DFT results

(21-30) CaRh3B2 surface (P6/mmm, hexagonal)
functional: r2SCAN
work function: 3.55 eV

(103) Hf2Zr3N4 surface (C2/m, monoclinic)
functional: r2SCAN
work function: 2.68 eV

BaCu2In5 (Immm), (121) surface
functional: r2SCAN
work function: 3.69 eV

Pd5PbSi (P4/mmm), (113) surface
functional: r2SCAN
work function: 4.51 eV

(100) RhGeTe4 surface (C2/m, monoclinic)
functional: r2SCAN+rVV10
work function: 5.06 eV

(510) NbW4 surface (C2/m, monoclinic)
functional: r2SCAN
work function: 4.69 eV

TaMnSi (P-62m), (120) surface
functional: r2SCAN
work function: 3.77 eV

(110) Sr3Rh2Sn7 surface (Cmmm, orthorhombic)
functional: r2SCAN
work function: 3.93 eV